Compound, Case, Theory, Remark, Result
HCHO(ads) → HCO(ads) + H(ads) on Mo(110) at an O precoverage of 10.7 nm⁻², cell cross-section 1.12 nm^2, harmonic transition-state theory on optB88-vdW//rev-vdW-DF2, the same calculation in rev-vdW-DF2 missed its lab check on clean surfaces' barriers; the layer has a lower arrangement that the search missed, base-10 logarithm of the forward reaction rate constant in s⁻¹ at 200 °C 5.0; base-10 logarithm of the forward reaction rate constant in s⁻¹ at 300 °C 6.4; base-10 logarithm of the forward reaction rate constant in s⁻¹ at 400 °C 7.5
reaction Ru(EtCp)(dmpd)* → Ru(CH3C(CH)CHC(CH2)CH3)(EtCp)* + H* on Ru(10-15) precovered with 5.9 CO per nm², "1.69 nm² cell, dmpd: 2,4-dimethylpentadienyl", harmonic transition-state theory on RPBE//rev-vdW-DF2, "the barrier may be too high, as the path starts above the reactants' lowest state; may be too fast, as any rise to the separated fragments isn't counted; the reactant is unbound in this method, so this means little", base-10 logarithm of the forward reaction rate constant in s⁻¹ at 200 °C 13.0; base-10 logarithm of the forward reaction rate constant in s⁻¹ at 300 °C 13.1; base-10 logarithm of the forward reaction rate constant in s⁻¹ at 400 °C 13.1
the reaction Ti(CH3)2Cp2* → Ti(CH3)Cp2* + CH3* on N/Ti-terminated TiN(100), -, harmonic transition-state theory on rev-vdW-DF2, "this method missed its lab check on barriers; the barrier may be too low, as DFT didn't follow the whole path", base-10 logarithm of the forward reaction rate constant in s⁻¹ at 200 °C 8.4; base-10 logarithm of the forward reaction rate constant in s⁻¹ at 300 °C 9.2; base-10 logarithm of the forward reaction rate constant in s⁻¹ at 400 °C 9.7; log10 of the backward rate constant in site⁻¹ s⁻¹ at 300 °C and unit coverages 4.5; log10 of the reactive sticking coefficient at 300 °C -0.9
SiH2Cl2* → SiHCl2* + H* on Ru/Si-terminated CsCl-type RuSi(110) with 12.3 O/nm² preadsorbed, cell cross-section 0.97 nm^2, harmonic transition-state theory on RPBE//rev-vdW-DF2, "the surface itself rearranges; it may split as it lands; the layer has a lower arrangement that the search missed; the search may have missed a lower arrangement of the layer; may include a further rebuilding of the surface; no saddle, and the path may rise further; the reactant is unbound in this method, so this means little", base-10 logarithm of the forward reaction rate constant in s⁻¹ at 200 °C 2.7; base-10 logarithm of the forward reaction rate constant in s⁻¹ at 300 °C 4.3; base-10 logarithm of the forward reaction rate constant in s⁻¹ at 400 °C 5.3